monoclinic HfO2 (space group P21/c), vacancy of O, charge -1, spin 1/2, on the O site with 4 Hf at a mean 2.20 Å, about C1 symmetry, nucleus: O with 3 Hf at 2.02 to 2.10 Å, 2.08 Å from the atom with the most spin
functional: r2SCAN on HSE06 geometries
remark: in a test radical the isotropic part was over 25% off the all-electron value
isotropic ¹⁷O hyperfine coupling a: -6.62 MHz
axial ¹⁷O hyperfine coupling b (A∥ = a + 2b): -3.06 MHz

bixbyite In2O3 (space group Ia-3), Co substitutional on In (Co_In), charge 0, spin 2, on the In site with 6 O at a mean 2.18 Å, about S6 symmetry, nucleus: O with 1 Co at 2.06 Å and 3 In at 2.16 to 2.23 Å, 2.06 Å from the atom with the most spin, mean of 6 alike
functional: DFT-HSE06
isotropic ¹⁷O hyperfine coupling a: -12.4 MHz
axial ¹⁷O hyperfine coupling b (A∥ = a + 2b): -4.27 MHz
net spin on the atom (in its Voronoi cell): 0.114 electrons
net s spin on the atom (in its PAW sphere): 0.006 electrons
net p spin on the atom (in its PAW sphere): 0.095 electrons

beta-Ga2O3 (space group C2/m), Mg on Ga's site, charge +1, spin 1, on the Ga site with 6 O at a mean 2.00 Å, about C1 symmetry, nucleus: O with 2 Ga at 1.90 Å and 1 Mg at 2.07 Å, 3.0 Å from the atom with the most spin
functional: DFT-HSE06
isotropic ¹⁷O hyperfine coupling a: -36.3 MHz
axial ¹⁷O hyperfine coupling b (A∥ = a + 2b): -44.7 MHz
quadrupole coupling eQVzz/h of ¹⁷O: -6.72 MHz
field-gradient asymmetry η: 0.48
net spin on the atom (in its Voronoi cell): 0.566 electrons
net s spin on the atom (in its PAW sphere): 0.013 electrons

alpha-quartz SiO2 (space group P3221), C on Si's site next to Ga on Si's site, charge 0, spin 1/2, about C1 symmetry, nucleus: O with 2 Si at 1.60 to 1.62 Å, 2.58 Å from the atom with the most spin
functional: DFT-HSE06
isotropic ¹⁷O hyperfine coupling a: -2.67 MHz
axial ¹⁷O hyperfine coupling b (A∥ = a + 2b): -8.89 MHz
quadrupole coupling eQVzz/h of ¹⁷O: -5.28 MHz
field-gradient asymmetry η: 0.42
net spin on the atom (in its Voronoi cell): 0.045 electrons
net s spin on the atom (in its PAW sphere): 0.001 electrons

anatase TiO2 (space group I4_1/amd), vacant Ti site (Vac_Ti), charge 0, spin 1, about C1 symmetry, nucleus: O with 3 Ti at 1.94 to 1.97 Å, 2.86 Å from the atom with the most spin
functional: DD-PBE0 on HSE06 geometries
remark: the state is in doubt
isotropic ¹⁷O hyperfine coupling a: -1.52 MHz
axial ¹⁷O hyperfine coupling b (A∥ = a + 2b): -1.14 MHz
quadrupole coupling eQVzz/h of ¹⁷O: -1.00 MHz
net spin on the atom (in its Voronoi cell): 0.011 electrons

α-Al2O3, F substitutional on O paired with a vacant Al site (F_O–Vac_Al), charge 0, spin 1, about C1 symmetry, nucleus: O with 3 Al at 1.87 to 1.94 Å, with the most spin, mean of 2 alike
functional: PBEsol on HSE06 geometries
isotropic ¹⁷O hyperfine coupling a: -12.9 MHz
axial ¹⁷O hyperfine coupling b (A∥ = a + 2b): -45.2 MHz
quadrupole coupling eQVzz/h of ¹⁷O: -8.69 MHz
net spin on the atom (in its Voronoi cell): 0.589 electrons

wurtzite ZnO (space group P63mc), C on O's site, charge 0, spin 1, about C1 symmetry, nucleus: O with 4 Zn at 1.97 to 1.98 Å, 3.19 Å from the atom with the most spin
functional: r2SCAN on HSE06 geometries
remark: in a test radical the isotropic part was over 25% off the all-electron value
isotropic ¹⁷O hyperfine coupling a: -9.64 MHz
axial ¹⁷O hyperfine coupling b (A∥ = a + 2b): -4.09 MHz

HfZrO4 (space group Pc), Cu substitutional on Hf (Cu_Hf), polar orthorhombic phase, Hf and Zr in alternate (001) planes, charge -2, spin 1/2, about C1 symmetry, nucleus: O with 1 Cu at 1.99 Å, 1 Hf at 2.08 Å and 1 Zr at 2.09 Å, 1.99 Å from the atom with the most spin, mean of 2 alike
functional: DD-PBE0 on HSE06 geometries
isotropic ¹⁷O hyperfine coupling a: -39.6 MHz
axial ¹⁷O hyperfine coupling b (A∥ = a + 2b): -11.4 MHz
net spin on the atom (in its Voronoi cell): 0.065 electrons

InGaZnO4 (space group P2/m), interstitial F, Ga and Zn ordered in rows, charge 0, spin 1/2, about Cs symmetry, nucleus: O with 1 Ga at 1.90 Å and 2 Zn at 1.99 Å, 2.22 Å from the atom with the most spin
functional: DFT-HSE06
isotropic ¹⁷O hyperfine coupling a: -66.0 MHz
axial ¹⁷O hyperfine coupling b (A∥ = a + 2b): -66.7 MHz
quadrupole coupling eQVzz/h of ¹⁷O: -5.20 MHz
field-gradient asymmetry η: 0.12
net spin on the atom (in its Voronoi cell): 0.400 electrons
net s spin on the atom (in its PAW sphere): 0.011 electrons

monoclinic ZrO2 (space group P2_1/c), Zr interstitial (Zr_i), charge +3, spin 1/2, about C1 symmetry, nucleus: O with 4 Zr at 2.04 to 2.33 Å, 4.31 Å from the atom with the most spin
functional: DD-PBE0 on HSE06 geometries
isotropic ¹⁷O hyperfine coupling a: -0.94 MHz
axial ¹⁷O hyperfine coupling b (A∥ = a + 2b): -3.42 MHz
quadrupole coupling eQVzz/h of ¹⁷O: 1.30 MHz
net spin on the atom (in its Voronoi cell): 0.025 electrons

antiferrodistortive SrTiO3, vacant Sr site paired with a H interstitial (Vac_Sr–H_i), charge 0, spin 1/2, about C1 symmetry, nucleus: O with 2 Ti at 2.06 to 2.09 Å and 2 Sr at 2.69 to 2.78 Å, with the most spin
functional: PBEsol on HSE06 geometries
remark: this charge is never the stable one; some of the distortion may be the host's own
isotropic ¹⁷O hyperfine coupling a: -17.4 MHz
axial ¹⁷O hyperfine coupling b (A∥ = a + 2b): -69.2 MHz
quadrupole coupling eQVzz/h of ¹⁷O: -6.99 MHz
net spin on the atom (in its Voronoi cell): 0.479 electrons

A-La2O3, vacant La site (Vac_La), charge 0, spin 1/2, about C1 symmetry, nucleus: O with 1 O at 1.33 Å and 2 La at 2.63 to 2.84 Å, part of the defect and with the most spin
functional: DFT-HSE06
remark: a lower, rearranged state exists; the state is in doubt
isotropic ¹⁷O hyperfine coupling a: -42.8 MHz
axial ¹⁷O hyperfine coupling b (A∥ = a + 2b): -97.8 MHz
quadrupole coupling eQVzz/h of ¹⁷O: 17.0 MHz
field-gradient asymmetry η: 0.67
net spin on the atom (in its Voronoi cell): 0.570 electrons
net s spin on the atom (in its PAW sphere): 0.009 electrons